First-principles data

formula & symmetry & case & functional & calculated VBM–CBM gap [eV] & experiment \\
\hline
Sn$_{3}$PtS$_{7}$Te & R3m & +1% axial strain in the [0001] direction & LC-ωPBE & 5.58 & - \\
Cd3Sn2SSe4 & R3m & - & HSE06 & 0.71 & - \\
Pt$_{8}$CuAg & P4/m & - & r²SCAN & 0.00 & - \\
Hf$_{2}$Zr$_{2}$Pt$_{3}$Au & P1 & - & HSE06 & 0.00 & - \\
Hf5Ge3 & P63/mcm & -0.5% biaxial strain in the (0001) plane & PBEsol & 0.00 & unstrained Hf5Ge3 (P63/mcm): band gap 0 eV (metallic, no gap) \\
UNi$_{4}$Al & F-43m & +3% equibiaxial strain in (001) & PBEsol & 0.00 & - \\
Ga$_{6}$AlAs$_{6}$Sb & R3m & - & HSE06 & 0.53 & - \\
C9H3Cl2NO2S & C2/c & at 3 GPa & LDA & 2.49 & - \\
cadmium dolomite (CdMgC$_{2}$O$_{6}$) & - & - & HISS & 6.77 & - \\
87R-SiC & R3m & -1.5% axial strain in the [1-100] direction & HSE06 & 2.68 & unstrained SiC (phase not stated): band gap 2.86 eV (single crystal, 300 K, optical absorption) \\
Zr$_{3}$Ni$_{4}$Ge$_{2}$Si$_{2}$ & Immm & +3% biaxial strain in (010), no Poisson relaxation & HISS & 0.00 & - \\
gahnite (ZnAl$_{2}$O$_{4}$) & - & +3.6% biaxial strain in (111), no Poisson relaxation & r²SCANh & 4.91 & - \\
Pb$_{4}$SSe$_{2}$Te & P2/m & - & HSE06 & 0.63 & - \\
ordered Hf$_{0.5}$Ti$_{1.5}$Si & Fmm2 & - & r²SCAN & 0.00 & - \\
Ta$_{2}$CN & P-3m1 & - & WC & 0.00 & - \\
HfTiTl$_{4}$Al$_{6}$ & Amm2 & - & HSE06 & 0.00 & - \\